{"formula": "RuAl", "sg": "Pm-3m", "case": "randomly placed Si atoms on Al sites, 6.1 per 100 lattice sites, or 12% of the Al sites", "xc": "GGA-PBEsol", "RMS atomic displacement from lattice sites [Å]": 0.04, "largest principal strain against the perfect crystal at equal volume, in any cell, uncertain by up to 2 points [%]": 0.1}